Calculated properties

[ωB97X-D3(BJ)] gaseous Y(NH2), name: amidoyttrium: Y–N distance = 2.075 Å
[PBE0-D3(BJ)] gaseous Y(hmds)3, hmds: bis(trimethylsilyl)amido: d(Y-N), centre to ligand = 2.197 Å, q(Y) of the central atom, IAO = 1.27 e, Q_Bader of the central Y = 2.15 e
[ωB97X-D3(BJ)] gaseous Y(NH2)2⁺, singlet, cation of: diamidoyttrium: center–ligand internuclear distance R(Y–N) = 2.064 Å, N–Y–N angle = 109 °
[PBE0-D3(BJ)] gaseous Y(NHMe)3: d(Y-N), centre to ligand = 2.150 Å, q(Y) of the central atom, IAO = 1.31 e, Q_Bader of the central Y = 2.10 e